1. Mg$_{2}$Au$_{2}$Ga in Immm, +3% (010) biaxial strain, out-of-plane dimension fixed: r²SCAN computed energy gap 0.00 eV
2. Al$_{2}$PSb in I-42d, -2.4% axial strain along [100] at fixed cross-section: GLLB-SC average electron effective mass 0.34 m_0